Computed values

a free-standing (011) film of 4 cation layers cut from polar orthorhombic (Pca21) ZrO2, polar axis c, with 1 × (OH⁻ added on the positive face and H⁺ added on the negative face) per 38 Å² cell; PBEsol on r2SCAN+rVV10 geometries (remark: not checked against measurements; rough, as the bare film leaves this phase); energy change from the bare film (per pair of charges put on the faces, taking up H2O, negative if favorable) -0.602 eV
freestanding HfO₂ membrane with (001) faces and 2 cation layers, derived from the polar oIII polymorph (Pca2_1), polar axis c, with 1 × (F⁻ added on the positive face and O replaced by F on the negative face) per 26 Å² cell, faces named by its polarization as cut; LDA on r2SCAN+rVV10 geometries (remark: not checked against measurements; the film left that phase as it relaxed, and what it became depends on the search; rough, as the bare film leaves this phase); energy change from the bare film (per pair of charges put on the faces, taking up HF and giving off H2O, negative if favorable) -2.075 eV
a free-standing (011) film of 12 cation layers cut from polar orthorhombic (Pca21) Hf0.5Zr0.5O2, polar axis c, Hf and Zr in alternate planes, with 3 H2O taken up on each face and 1 × (H⁺ taken off on the positive face and H⁺ added on the negative face) per 37 Å² cell; PBEsol on r2SCAN+rVV10 geometries (remark: not checked against measurements; rough, as the bare film leaves this phase); energy change from the bare film (per cell, taking up H2O, negative if favorable) -7.536 eV